First-principles data

At the LDA level, trigonal ZnHfN2 (P3m1) shows an elastic constant C33 of 399.3 GPa, an elastic constant C44 of 56.45 GPa, a Poisson's ratio (Hill average) of 0.307, a longitudinal speed of sound in a polycrystal of 5.907 km/s, a transverse speed of sound in a polycrystal of 3.118 km/s and an elastic Debye temperature of 459.1 K.
At the r²SCAN level, rhombohedral Hf3Sn2O10 (R-3m) shows a mean electron effective mass of 0.50 m_e.
At the PBEsol+SOC level, FrCrTe2 (R-3m) (on the lattice of FrCrSe2) shows a density of states within about 0.2 eV of the Fermi level of 0.114 states/eV per atom, a largest spin moment on one atom of 2.926 μB and a largest orbital moment on one atom, in size of 0.041 μB.
According to LDA, tetragonal K2BaIrO4 (I-4m2) (remark: doubtful: it includes the strain energy of another functional's geometry) has a formation energy of -1.8 eV/atom.
At the r²SCAN level, orthorhombic BaMg5Ni2 (Immm) shows a formation energy of 0.0 eV/atom.
At the GGA-PBEsol level, ε-TaN (P-62m) (+3% strain along the [1-100] axis, no transverse cell relaxation) shows a calculated band gap of 0.0 eV. In experiments on unstrained TaN (ε, hexagonal, P-62m), the band gap is 0 eV (a metal, no gap).
According to LDA, AuSnSb (P4222) (remark: doubtful: it includes the strain energy of another functional's geometry) has an energy relative to the F-43m order of 17.59 meV/atom.
At the r²SCAN level, SrPbGe2O6 (Fm-3m) shows a volume of 11 Å³/atom.
According to r²SCAN, Rh2Ni12CuAg (Cmmm) has a density of states within about 0.4 eV of the Fermi level of 1.083 states/eV per atom, a spin polarisation near the Fermi level of -68.74 % and a largest spin moment on one atom of 0.787 μB.
According to LDA, tetragonal Y2MnNi4As3 (P-4m2) (remark: doubtful: it includes the strain energy of another functional's geometry) has a formation energy of -0.7 eV/atom.
At the r²SCAN level, tetragonal BaPbHfNbO6 (P4/nmm) shows a lattice constant a of 5.812 Å, a lattice constant c of 8.221 Å, a density of 8.513 g/cm³ and a mean distance to the nearest neighbour of 2.206 Å.
At the PET-OMat-S (machine-learned potential) level, tetragonal La5Ag4Sn (P4/mmm) (+3.38% [110]/[001] shear strain) shows an energy relative to the unstrained cell of 2.018 meV/atom and a shear stress of 0.665 GPa.
According to GGA-PBEsol, orthorhombic Rb2LiAgBr2Cl2 (Pmm2) has a mean electron effective mass of 0.37 m_e.
According to r²SCAN, TiGe2SiO8 (Cmmm) has a mean electron effective mass of 1.44 m_e.
According to PET-MAD-S 1.6 (machine-learned potential), trigonal InGa5AsP5 (P3m1) (remark: without LO-TO splitting) has a highest zone-center phonon frequency of 382 cm-1.
According to r²SCAN, VNi5 (C2/m) has a volume of 11 Å³/atom.
According to HSE06+D3, triclinic C28H26Sn2 (P-1) has a calculated smallest direct gap of 1.555 eV.
At the WC level, FeNi2Al3 (P4/mmm) shows a density of states within about 0.4 eV of the Fermi level of 0.577 states/eV per atom.
At the MS-B86bl level, orthorhombic ZnSiN2 (+4.5% [001]/[100] shear strain) shows a calculated band gap of 3.5 eV.
At the HSE level, monoclinic OsS2Cl12 (C2/m) (remark: doubtful: the result may have an error that comes from the set-up or the analysis) shows a largest spin moment on one atom of 1.395 μB.
At the r2SCAN+rVV10 level, rhombohedral TlCrF6 (R-3) shows a net magnetic moment of 0.4 μB/atom.
At the GGA-PBEsol level, tetragonal ScNbMnFe (P42/mmc) (ε_biax = +3% in the (001) plane) shows a density of states within about 0.2 eV of the Fermi level of 0.930 states/eV per atom, a spin polarisation near the Fermi level of -51.88 %, a largest spin moment on one atom of 0.539 μB, an energy relative to the unstrained cell of 25.88 meV/atom and a mean in-plane stress, positive in tension of 9.363 GPa.
At the HSE level, Hf6SnBi2 (P-6) shows a density of states within about 0.4 eV of the Fermi level of 0.429 states/eV per atom.
According to r²SCAN, Ga5Al3Sb8 (R3m) has a calculated band gap of 0.7 eV.